r²SCAN gives O at the Σ19 (331)[1-10] symmetric tilt grain boundary in fcc Cu (most stable site, one solute atom per 1.11 nm²) a closest O-Cu separation at the solute atom of 2.01 Å, a Bader charge on the O solute atom of -1.11 e and an oxygen solute atomic volume from Voronoi analysis of 9.2 Å^3.